Q: What does PBEsol + Landauer transport give for the Σ73 (830)[001] symmetric tilt grain boundary in fcc Rh (remark: the same calculation in r2SCAN missed its lab check)?
A: The specific resistance is 0.510 fΩ m², the mean electron reflection probability is 54.5 % and the Landauer conductance per area is 1.067 ×10¹⁵ S/m².

Task: estimate the PBEsol + Landauer transport result for the fcc Cu(111) / about 10 Å of melt-quenched Ta2ON / fcc Cu(111) junction (the lowest in energy of 3 small samples, listed from the bottom up, close-packed rows parallel, the two leads twinned) (remark: the same calculation in r2SCAN missed its lab check on sharp joins of pure metals; a learned potential made the glass).
Answer: specific resistance 4.37 fΩ m², mean electron reflection probability 83.0 % and Landauer conductance per area 0.1897 ×10¹⁵ S/m²

Task: estimate the PBEsol + Landauer transport result for the symmetric tilt grain boundary in hcp Ru with tilt axis [1-100] and grain boundary plane (11-24) (remark: the same calculation in r2SCAN missed its lab check).
Answer: specific resistance 0.740 fΩ m², mean electron reflection probability 56.4 % and Landauer conductance per area 0.7630 ×10¹⁵ S/m²

Task: estimate the LAK + Landauer transport result for the Σ9 (552)/(-1-12)[1-10] asymmetric tilt grain boundary in bcc W (remark: the same calculation in r2SCAN missed its lab check).
Answer: specific resistance 1.97 fΩ m², mean electron reflection probability (incident from the (552) grain) 58.5 %, mean electron reflection probability (incident from the (-1-12) grain) 59.2 % and Landauer conductance per area 0.2985 ×10¹⁵ S/m²

Task: estimate the r2SCAN + Landauer transport result for the Σ77 (8-23)[11-2] symmetric tilt grain boundary in CsCl-type NiAl (remark: this method missed its lab check on pure metals' clean boundaries).
Answer: specific resistance 0.549 fΩ m², mean electron reflection probability 35.8 % and Landauer conductance per area 0.6518 ×10¹⁵ S/m²

Task: estimate the LAK + Landauer transport result for the (101) symmetric tilt boundary with tilt axis [010] in C11b WSi2 (remark: the same calculation in r2SCAN missed its lab check on pure metals' clean boundaries; sensitive to the cell, as the crystal has few channels).
Answer: specific resistance 3.56 fΩ m², mean electron reflection probability 33.3 % and Landauer conductance per area 0.09360 ×10¹⁵ S/m²

Q: What does LAK + Landauer transport give for the Mo-terminated A15 Mo3Si(001) / 7 atomic planes of N-terminated rock-salt TiN(111) / Mo-terminated A15 Mo3Si(001) junction (listed from the bottom up, matched at 3:10:3 surface cells, strained by up to 3.9%, close-packed rows parallel) (remark: the same calculation in r2SCAN missed its lab check on sharp joins of pure metals; an idealized interface; may not be converged; a lower structure may exist)?
A: The specific resistance is 3.74 fΩ m², the mean electron reflection probability is 75.6 % and the Landauer conductance per area is 0.2020 ×10¹⁵ S/m².

Q: What does PBEsol + Landauer transport give for the symmetric tilt grain boundary in hcp Re with tilt axis [1-210] and grain boundary plane (30-34) (remark: the same calculation in r2SCAN missed its lab check; may depend on the cell's size)?
A: The specific resistance is 1.07 fΩ m², the mean electron reflection probability is 57.9 % and the Landauer conductance per area is 0.5414 ×10¹⁵ S/m².

Q: What does r2SCAN + Landauer transport give for the Σ55 (9-52)[11-2] symmetric tilt grain boundary in fcc Cu (remark: this method missed its lab check)?
A: The specific resistance is 0.110 fΩ m², the mean electron reflection probability is 11.2 % and the Landauer conductance per area is 1.021 ×10¹⁵ S/m².

Q: What does r2SCAN + Landauer transport give for the fcc Rh(111)/rocksalt TiN(001)/fcc Rh(111) heterostructure with a TiN thickness of 6 atomic planes (listed from the bottom up, matched at 16:11:16 surface cells, strained by up to 1.6%, each crystal's close-packed rows turned from the last one's by 4° then 4°, the two leads twinned) (remark: this method missed its lab check on sharp joins of pure metals; an idealized interface; its magnetic state is unsure; it has moments that may be an artifact)?
A: The specific resistance is 4.16 fΩ m², the mean electron reflection probability is 90.3 % and the Landauer conductance per area is 0.2169 ×10¹⁵ S/m².

Q: What does r2SCAN + Landauer transport give for Si substituting for Ti at the asymmetric 82° grain boundary (-1 3 -2)/(-1 0 1) in C54 TiSi2 (lowest arrangement found, 9.93 antisite atoms per nm², with a the shortest axis and c the longest) (remark: this method missed its lab check on pure metals' clean boundaries; a lower structure may exist)?
A: The specific resistance is 3.39 fΩ m², the mean electron reflection probability (incident from the (-1 3 -2) grain) is 68.0 %, the mean electron reflection probability (incident from the (-1 0 1) grain) is 68.8 % and the Landauer conductance per area is 0.2014 ×10¹⁵ S/m².

Task: estimate the LAK + Landauer transport result for the bcc Mo(110) / 7.2 N atoms per nm² / hcp Ru(0001) junction (listed from the bottom up, matched at 14:15 surface cells, strained by up to 1.4%, each crystal's close-packed rows turned from the last one's by 11°) (remark: the same calculation in r2SCAN missed its lab check on sharp joins of pure metals; an idealized interface).
Answer: specific resistance 1.25 fΩ m², mean electron reflection probability (incident from the lower Mo) 55.8 %, mean electron reflection probability (incident from the upper Ru) 70.0 % and Landauer conductance per area 0.5029 ×10¹⁵ S/m²

Q: What does PBEsol + SOC + Landauer transport give for the bcc W(110) / C40 VSi2(0001) junction (listed from the bottom up, matched at 10:4 surface cells, strained by up to 0.5%, each crystal's close-packed rows turned from the last one's by 4°) (remark: the same calculation in r2SCAN missed its lab check on sharp joins of pure metals; an idealized interface)?
A: The specific resistance is 3.49 fΩ m², the mean electron reflection probability (incident from the lower W) is 74.8 %, the mean electron reflection probability (incident from the upper VSi2) is 56.9 % and the Landauer conductance per area is 0.1886 ×10¹⁵ S/m².

Task: estimate the r2SCAN + Landauer transport result for the interface between two L1_2-Al3Sc(111) slabs with 11.5 interfacial N atoms per nm² (listed from the bottom up, close-packed rows parallel, the two leads aligned) (remark: this method missed its lab check on sharp joins of pure metals; an idealized interface).
Answer: specific resistance 3.10 fΩ m², mean electron reflection probability 62.6 % and Landauer conductance per area 0.2020 ×10¹⁵ S/m²

Q: What does LAK + Landauer transport give for the Σ11 (441)/(-2-25)[1-10] asymmetric tilt grain boundary in bcc Mo (remark: the same calculation in r2SCAN missed its lab check)?
A: The specific resistance is 1.11 fΩ m², the mean electron reflection probability (incident from the (441) grain) is 55.3 %, the mean electron reflection probability (incident from the (-2-25) grain) is 56.7 % and the Landauer conductance per area is 0.5048 ×10¹⁵ S/m².

Q: What does LAK + Landauer transport give for the C-decorated bcc W(110)/fcc Cu(111) interface (7 C atoms per nm²) (listed from the bottom up, matched at 14:18 surface cells, strained by up to 1.3%, each crystal's close-packed rows turned from the last one's by 6°) (remark: the same calculation in r2SCAN missed its lab check on sharp joins of pure metals; an idealized interface; a lower structure may exist)?
A: The specific resistance is 1.67 fΩ m², the mean electron reflection probability (incident from the lower W) is 49.5 %, the mean electron reflection probability (incident from the upper Cu) is 68.4 % and the Landauer conductance per area is 0.3532 ×10¹⁵ S/m².